Computed values

crystal & space group & theory & remark & alloy formation enthalpy from the I4/mmm parent compounds Ta$_2$Nb$_2$Ru and Ta$_2$Nb$_2$Co [meV atom⁻¹] \\
\hline
Ta$_4$Nb$_4$CoRu & Cmmm, No. 65 & vdW-DF-C09 & doubtful: it includes the strain energy of another functional's geometry & 18.82 \\